Calculated properties

At the RPBE//rev-vdW-DF2 level, Ir(CH₂CHCH₂)(CO)* decomposition to Ir(CH₂CHCH₂)* + CO* on an Si-terminated IrSi(011) slab with axes labelled so that b < a < c (remark: this method puts whole depositions too far uphill) shows a ΔE of reaction with adsorbates at infinite separation of 0.15 eV.